Task: estimate the r²SCAN result for C at the Σ11 (113)[1-10] symmetric tilt grain boundary of fcc Au (solute at its minimum-energy site, area per solute 0.71 nm²).
Answer: shortest C–Au interatomic distance involving the solute 2.07 Å, net Bader charge of the C solute -0.43 e and Voronoi volume VV of solute C 11.9 Å^3